Calculated properties

Q: What does r2SCAN give for an O atom (bonded to 1 In, 1 Ga and 2 Zn; to 1 In, 1 Ga and 1 Zn without the defect; 3.89 Å from the defect) at interstitial H (charge +1; as a hydroxyl; nearest metals Zn at 2.3 Å, In at 2.5 Å, In at 2.6 Å, Ga at 2.8 Å and Zn at 3.0 Å) in InGaZnO$_4$ in the amorphous phase (remark: such values missed their lab check; a learned potential made the glass)?
A: The C_Q (e²qQ/h) of ¹⁷O is -2.71 MHz and the asymmetry parameter η of the electric field gradient tensor is 0.27.